Computed values

[r²SCAN+rVV10] lead indium telluride PbIn2Te4 [P-3m1]: E_form = -0.38 eV/atom
[r²SCAN+rVV10] cubic cesium trichlorogermanate [Pm-3m]: E_form = -1.58 eV/atom